Calculated properties

| formula | case | functional | remark | result |
|---|---|---|---|---|
| Al-site W at the [1-10] symmetric tilt Σ3 (111) grain boundary in CsCl-type IrAl | one solute atom per 0.62 nm² | RPBE | not checked against measurements; the fracture surfaces are metastable | effect of solute on work of separation, per solute atom, Rice-Wang (positive = cohesion-enhancing, negative = embrittling), ground-state solute site on either fracture surface 0.24 eV |
| TiN(100) (clean surface) | (2,4-dimethylpentadienyl)(ethylcyclopentadienyl)ruthenium adsorbed on a full inhibitor layer of 3-hexyne (bound by hexyne → C6H9* + ½ H2; 2.8 per nm²), less one molecule per cell,, 1.78 nm² cell | optB88-vdW//r2SCAN+rVV10 | not checked against measurements; its electronic state is in doubt | molecular adsorption energy (negative if bound) -1.18 eV |